formula	symmetry	case	theory	remark	calculated band gap [eV]	lab value
MgHg2SSe2	Cm, #8	-	GGA-PBEsol	-	0.0	-
Ta2N	P-31m, #162	(10-11) surface, 10.0-Å-thick slab	HSE	-	0.0	bulk Ta2N (phase not stated): band gap = 0 eV (metallic, no gap)
In6AlGaAs2Sb6	Cm, #8	-	GGA-PBEsol	-	0.0	-
Ba2OHI	C2/m	-	r²SCAN+D3(BJ)-ATM	-	3.3	-
CuTa2O6	P-1, #2	(100) surface, 7.3-Å-thick slab	HSE	not the ground state	3.3	bulk CuTa2O6 (phase not stated): band gap = 2.4 eV (approximate)
Sc4PdNi3	R-3m, #166	(10-10) surface, 3.9-Å-thick slab	r²SCAN	-	0.0	-
Sb2S2Te	R3m, #160	isolated sheet, thickness of 2 layers	rVV10	-	0.3	-
BeCd2SeTe2	Imm2	(010) surface, 8.5 Å film	TASK	-	2.4	-
HfZrSe3Te	C2/m, #12	isolated sheet, thickness of 3 layers	r²SCAN+D3(BJ)	doubtful: the cells may differ in a second way, such as a distortion that only some of them made, so their differences needn't come from the stated change	0.3	-
InAlN2	Pna21	(010) surface, 16.6 Å film	GGA-PBEsol	-	1.4	Al0.5In0.5N (alloy, wurtzite, P63mc): optical gap = 2.56 eV (film, sputtered on sapphire, degenerate n-type 10^20-10^21 cm-3, Burstein-Moss shifted)
PtPdCu2	-	(110) film, about 8 Å thick	HSE	-	0.0	-
Cs2AgF4	I4/mmm	(001) surface, 14.4 Å film	r²SCAN	-	0.0	bulk Cs2AgF4 (phase not stated): optical gap = 2.2 eV (optical absorption)
NiAl2	I4/mmm, #139	-	HSE03	-	0.0	-
Sn4CdHgSe2Te4	C2, #5	-	HSE	-	0.0	-
YAl	Cmcm, #63	(001) surface, 4.4-Å-thick slab	r²SCAN	-	0.0	-
CaAg3In	I4mm, #107	-	HISS+SOC	-	0.0	-
As5P	Aem2, #39	isolated sheet, 1 layer thick	HSEsol	-	1.1	-
LaYAu4	-	(101) slab, thickness ≈ 10 Å	HSEsol+SOC	-	0.0	-
Sr2CuSi2O7	P-421m, #113	-	r²SCAN-L	-	0.7	-
MgHgZn2Se2S2	Cm	-	GGA-PBEsol	-	0.9	-
HfTi2N2	Immm, #71	(010) surface, 6.1-Å-thick slab	HSE	-	0.0	-
Sr2ZnSeO6	Fm-3m	-	BLYP+D3(BJ)	-	0.0	-
NbMoCo4	P-3m1, #164	(10-10) surface, 8.1-Å-thick slab	HSEsol	-	0.0	-
Mg2Zn2Te3Se	Pm	-	GGA-PBEsol	-	1.5	-